First-principles data

1. RbPb2NpCl8 in P2/m: r2SCAN+U formation energy -1.83 eV/atom
2. Ti3Ru2 in P4/mmm: r2SCAN meta-GGA formation energy -0.66 eV/atom